Calculations on ordered AlP0.25As0.5Sb0.25 in R3m (pressurized to 6 GPa) with DFT-r2SCAN (remark: without LO-TO splitting) yield a highest Γ-point phonon frequency of 465 cm-1. Calculations on KRbCu2ZrTe4 in P2 with DFT-r2SCAN (remark: without LO-TO splitting) yield a highest Γ-point phonon frequency of 246 cm-1. Calculations on SrCa2O3 in P-3m1 with DFT-r2SCAN yield a theoretical energy gap of 3.92 eV. Calculations on Ti4BN3 in Pm-3m with DFT-HSE06 yield a theoretical energy gap of 0.00 eV. With PET-MAD-S 1.6 (machine-learned potential), we obtain for ordered Cd0.2Hg0.6Zn0.2Se in Imm2 (pressurized to 2 GPa) a lowest optical phonon frequency at Γ (imaginary shown as negative) of 13.13 cm-1. Calculations on BaNbRhAs2 in I-4m2 with AM05 yield an enthalpy of formation of -0.79 eV per atom. Calculations on Cu2YGaSe4 in I-42m with DFT-r2SCAN yield a ρ of 5.198 g/cc, a nearest-neighbor distance averaged over all atoms of 2.464 Å, a lattice parameter a of 5.959 Å, a c-axis length of 10.83 Å and a mean Y-site bond distance (CN = 4) of 2.747 Å. With DFT (LDA), we obtain for MgLiCuSnS4 in I-4 a theoretical energy gap of 1.05 eV.